DFT results

formula	symmetry	case	functional	remark	result
Ti₂GaC MAX phase	-	Sn substituting for Ga (Sn_Ga), on 1 of 8 sublattice sites	HSE	-	density of states within about 0.4 eV of the Fermi energy 0.248 states/eV per atom
orthorhombic Zr₂PdSi₂	#71	(100) surface plane, thickness t = 5.7 Å	DFT-LDA	-	density of states within about 0.2 eV of the Fermi energy 0.668 states/eV per atom
rhombohedral CaZnPH	#166	(112̄0) surface plane, thickness t = 8.0 Å	HSE	-	IP 4.50 eV
trigonal SnPt₂Se₆	#162	sheet, 1 monolayer	DFT-LDA	doubtful	mh* (harmonic average over directions) 0.798 m_0
tetragonal FeCoPtNi	#119	(100) surface plane, thickness t = 3.7 Å	MS-B86bl	doubtful	spin polarisation near the Fermi level -70.02 %
monoclinic Zr₈CN₂	#12	(001) surface plane, thickness t = 4.9 Å	HSE	doubtful: it includes the strain energy of another functional's geometry	surface formation energy 1.64 J/m^2
CaZn2Al2	P4/nmm	(110) surface, 4.1 Å film	DFT-LDA	-	work function φ 3.78 eV
Co2NiCu	R3m	(11-20) surface, 4.9 Å film	r²SCAN	-	magnetic moment per atom 1.12 μB/atom
monoclinic Bi₂OS₂	#12	sheet, 2 layers thick	r2SCAN+D3(BJ)	-	electron effective mass m* 1.18 m_0
PdCu2	I4/mmm	neutral Cu-on-Pd antisite, 27-atom cell, Pd-rich	optPBE-vdW	doubtful: it includes the strain energy of another functional's geometry	defect formation energy 0.39 eV
rhombohedral ordered Ga₂.₅Al₀.₅N₂P	#146	neutral interstitial N (Nᵢ), supercell size: 24 atoms	DSH	-	calculated largest Eg near the Fermi energy 1.815 eV; calculated HOMO-LUMO energy gap ΔEHL 1.815 eV; net magnetic moment of the simulation cell (spin only) 1 μB; maximum atom-resolved spin moment 0.410 μB
orthorhombic ThTlAuS₃	#63	-	PET-OMat-S (machine-learned potential)	-	formation energy -1.13 eV per atom
L21 Ni₂CuSb	-	(110) surface plane, thickness t = 10.4 Å	HSE	-	calculated bandgap energy 0.00 eV
IrCoAl₂	-	(110) film, roughly 10 angstroms thick	GGA-PBEsol	-	density of states within about 0.2 eV of the Fermi energy 0.468 states/eV per atom; maximum atom-resolved spin moment 0.000 μB
tetragonal Rh₂NiInB	#123	neutral antisite In on the Rh sublattice (In_Rh), 30-site supercell, all Δμ = 0 relative to the elemental phases	r2SCAN+rVV10	-	defect formation energy 3.06 eV
trigonal TaRhP	#157	neutral interstitial C atom (Cᵢ), 27-site supercell, all Δμ = 0 relative to the elemental phases	PET-MAD-S 1.6 (machine-learned potential)	-	defect formation energy 1.60 eV